Simulation summary

formula; symmetry; method; remark; formation energy [eV atom⁻¹]; measured
CsNO2; P3121; rMS-RPBEl; -; -0.8; CsNO2 (Pm-3m): formation enthalpy -369.45 kJ/mol (298.15 K)
LaZrAgN; Cmcm; DFT-PBEsol; -; -1.0; -
ThRhSb; F-43m; DFT-PBEsol; -; -1.0; -
MgPd5Al4; P4/mmm; OFR2; -; -0.8; -
Ga4N2AsSb; P-4m2, tetragonal; WC; doubtful: it includes the strain energy of another functional's geometry; 0.0; -
PbTaNO2; P4mm; DFT-HSE06; -; -1.6; -
Ba2CaTaS6; C2/m, monoclinic; OFR2; doubtful: it includes the strain energy of another functional's geometry; -1.7; -
Nb3Rh; Cmcm, orthorhombic; DFT-r2SCAN; -; -0.2; -
Rb2Au6SnPb; R3m, rhombohedral; LAK; doubtful: it includes the strain energy of another functional's geometry; -0.3; -
Tl2PbBr4; C2/m, monoclinic; vdW-DF3-opt2; doubtful: it includes the strain energy of another functional's geometry; -1.1; -
Nb4GaC2P; P-6m2; DFT-PBEsol; -; -0.8; -
MoCr2Ge; Ama2; DFT-PBEsol; -; -0.1; -
Ba2CaB6O12; R-3, rhombohedral; DFT-PBEsol; -; -2.8; -
MgGa2SiN4; Pmm2; PET-OMAD-S (machine-learned potential); -; -0.8; -
MgSiN2; Cm, monoclinic; vdW-DF-cx; doubtful: it includes the strain energy of another functional's geometry; -1.3; -
HfWS2Se2; P-3m1, trigonal; DFT-HSE06; doubtful: it includes the strain energy of another functional's geometry; -0.9; -
Zr3NbGa2C2; P-3m1, trigonal; PET-OMat-S (machine-learned potential); -; -0.7; -
Zr3AlTe; Cmcm; DFT-HSE06; -; -0.5; -
Ti2SiGe; Pmmm, orthorhombic; LAK; -; -0.4; -
Co2N; Pnnm, orthorhombic; DFT-PBEsol; -; -0.1; -
MgV2O4; Cmcm, orthorhombic; optPBE-vdW; "not the ground state; doubtful: it includes the strain energy of another functional's geometry"; -2.6; -
rock-salt GeS; Fm-3m, cubic; MACE-MPA-0 (machine-learned potential); -; -0.2; GeS (Pnma): formation enthalpy -69 kJ/mol, or -0.358 eV/atom (298 K)
LiSeAsTe; Cm; DFT (LDA); doubtful: it includes the strain energy of another functional's geometry; -0.4; -
CrNi2AuN; P4/mmm, tetragonal; DFT-PBEsol; not the ground state; -0.2; -